Calculated properties

## adsorbate-free GaN(11-20), neutral Sb atom on N's site, surface cell area 1.14 nm²
ωB97M-V//r2SCAN+rVV10 results
remark: r2SCAN+rVV10 missed its lab check; includes a rearrangement of the surface
ΔE(5→2) for segregation between atomic layers (negative if favourable): -1.14 eV
energy of segregation to atomic layer 3 from atomic layer 5 (negative values favor segregation): -0.47 eV